{"compound": "CdScF5", "space_group": "C2/c", "method": "r2SCAN", "energy above the hull (EAH) [meV atom⁻¹]": 49, "E_coh per atom [eV/atom]": 4.81, "ρ [g/cm^3]": 3.97}